Calculated properties

* rutile GeO2 [P42/mnm], Sn migration by the interstitial mechanism, path: the lowest for long-range travel along one line, charge +4: DFT (r2SCAN) (remark: not checked against measurements) activation energy for migration 2.39 eV, migration volume (positive if pressure raises the barrier) 0.7 Å^3, biaxial strain sensitivity of the activation energy for migration, (001) plane, tension positive -129 meV/%, lower limit over orientations of the slope of hopping barrier versus tensile strain, uniaxial loading along [100] -168 meV/%, maximum strain derivative of the migration barrier over orientations, uniaxial stress along [100] (tensile strain positive) 100 meV/%
* cubic ruthenium monosilicide (RuSi) [Pm-3m, #221], sodium diffusion via vacancies, on Si's site, paired with a vacancy of Si: DFT (r2SCAN) (remark: not checked against measurements; activation energies built on it missed their lab check) migration barrier in all three dimensions 2.31 eV, highest transition-state energy among the impurity hops, referenced to the ground-state impurity–vacancy complex 2.31 eV
* Ti2CN [I41/amd], Na migration by the vacancy mechanism, an ordered alloy, on Ti's site, paired with a vacancy of Ti: PBEsol on r2SCAN geometries (remark: not checked against measurements; activation energies built on it missed their lab check) migration barrier in all three dimensions 4.30 eV, highest transition-state energy among the impurity hops, referenced to the ground-state impurity–vacancy complex 3.13 eV
* hexagonal osmium (Os) [P6_3/mmc, #194], palladium diffusion via vacancies, on Os's site, paired with a vacancy of Os: PBEsol on r2SCAN geometries (remark: not checked against measurements) barrier to migration parallel to the (001) plane 3.24 eV, upper bound on the migration barrier for three-dimensional diffusion 3.42 eV, highest transition-state energy among the impurity hops, referenced to the ground-state impurity–vacancy complex 2.23 eV, vacancy–solute binding energy, positive for attraction 0.38 eV